Calculated properties

GGA-PBEsol predicts that Ta54Si36N10 (amorphous) (melt-quenched) (remark: a learned potential made the glass) has a shortest N–N nearest-neighbor distance of 2.44 Å, a minimum N–Si pair distance r_min of 1.82 Å, a minimum N–Ta pair distance r_min of 2.00 Å, a shortest Si–Si nearest-neighbor distance of 2.27 Å, a minimum Si–Ta pair distance r_min of 2.41 Å and a shortest Ta–Ta nearest-neighbor distance of 2.64 Å.

binary-encounter-Bethe (BEB) theory on G0W0 levels//ωB97X-D3(BJ) predicts that gaseous Cr(PF3) (name: (trifluorophosphine)chromium) (remark: not checked against measurements) has a Maxwellian EII rate coefficient at kT_e = 2 eV of 1.6e-15 m³/s, a Maxwellian EII rate coefficient at kT_e = 3 eV of 6.6e-15 m³/s, a Maxwellian EII rate coefficient at kT_e = 5 eV of 2.5e-14 m³/s and a Maxwellian EII rate coefficient at kT_e = 10 eV of 9e-14 m³/s.